{"compound": "C₁₂H₁₄Cl₄N₂Pt", "space_group": "P1̄", "method": "r2SCAN+rVV10", "energy offset between the first and second valence bands [eV]": 0.03}
{"compound": "Cs₂TlCl₃", "space_group": "R3̄c", "method": "r2SCAN+rVV10", "energy offset between the first and second valence bands [eV]": 0.86}
{"compound": "Tl₂Y₂ZrSe₆", "space_group": "C2/m", "method": "r2SCAN+rVV10", "energy offset between the first and second valence bands [eV]": 0.56}
{"compound": "YAg5Cl8", "space_group": "I-4", "method": "r2SCAN", "energy offset between the first and second valence bands [eV]": 0.17}